Computed values

- (100) FePd₁₃ surface [C2/m, #12]: r²SCAN surface formation energy 1.56 J/m²
- (101̄1) LaY₃Se₄ surface [P6₃/mmc, #194]: r2SCAN+rVV10 surface formation energy 0.97 J/m²
- (101̄) Li₂C₅O₅·2H₂O surface [C2/c, #15]: r2SCAN+rVV10 surface formation energy 0.26 J/m²
- (211) SrSiAs₂ surface [I4̄2d, #122]: r2SCAN+rVV10 surface formation energy 0.83 J/m²
- (101) Bi₁₂AuTa₃O₂₈ surface [P1, #1]: r²SCAN (remark: may be polar) surface formation energy 0.57 J/m²
- CdIn2GeN4 [Pmn21], (210) surface: r²SCAN surface formation energy 1.53 J/m²
- (101) TiTaB₃ surface [Cmcm, #63]: r²SCAN surface formation energy 3.36 J/m²
- (102̄) SnO₂ surface [P2₁/c, #14]: r2SCAN+rVV10 surface formation energy 1.80 J/m²
- (112̄1) CuSb surface [P6₃/mmc, #194]: r²SCAN surface formation energy 0.62 J/m²
- GdMgAlSiN4 [I-4], (110) surface: r²SCAN (remark: may be polar) surface formation energy 2.15 J/m²
- Mg9Hg8Br18 [P-3m1], (01-12) surface: r²SCAN (remark: perhaps lowered by a distortion) surface formation energy 0.08 J/m²
- (201) pyrite CuS₂ surface: r²SCAN surface formation energy 0.44 J/m²
- (101̄2) 312 MAX phase Zr₃SnC₂ surface: r²SCAN surface formation energy 1.95 J/m²
- (011) Nb₆I₁₃F surface [C222₁, #20]: r2SCAN+rVV10 (remark: may be polar) surface formation energy 0.21 J/m²
- Mo2Tc2C3 [P63/mmc], (0001) surface: r²SCAN surface formation energy 3.23 J/m²
- (101̄4) KZn₄P₃ surface [R3̄m, #166]: r²SCAN surface formation energy 0.37 J/m²
- (311) Hf₆Pd₁₆Al₇ surface [Fm3̄m, #225]: r²SCAN surface formation energy 1.85 J/m²
- (010) NiIrAs₂Se₂ surface [Pc, #7]: r²SCAN surface formation energy 0.62 J/m²
- (010) GaAl₃N₄ surface [Pmn2₁, #31]: r²SCAN surface formation energy 2.17 J/m²
- (114) Au₃Zn surface [I4/mmm, #139]: r²SCAN surface formation energy 0.91 J/m²
- (110) CaIn₂O₄ surface [P4₁22, #91]: r²SCAN surface formation energy 1.08 J/m²
- (0001) HfSn₂ surface [P6₂22, #180]: r²SCAN surface formation energy 1.30 J/m²
- (001) IrCu₂Zn surface [Cmcm, #63]: r²SCAN surface formation energy 1.70 J/m²
- (0001) Co₃Ni₂BeGe₃ surface [P6₃/mmc, #194]: r²SCAN surface formation energy 1.15 J/m²